TaHfN (P3m1, No. 156) by PET-OMat-S (machine-learned potential) → Hill-averaged shear modulus G_H 108.5 GPa, modulus of elasticity (Hill average) 277.8 GPa, C11 370.8 GPa, C12 117.7 GPa, C13 131.2 GPa, C33 397.1 GPa
Cd5S4Se (R3m, No. 160), under an applied pressure of 8 GPa by PET-OMat-S (machine-learned potential) → lowest q = 0 optical phonon frequency ν_opt (minus sign if imaginary) 17.95 cm-1
AuMoZr2 (P4/mmm, No. 123) by r²SCAN+SOC → average volume per atom 19.1 Å3/atom
Sn2MgCaO6 (R3, No. 146) by LDA (VWN) (remark: doubtful: it includes the strain energy of another functional's geometry) → enthalpy of mixing ΔH_mix from the R-3 end members CaSnO3 and MgSnO3 11.79 meV/atom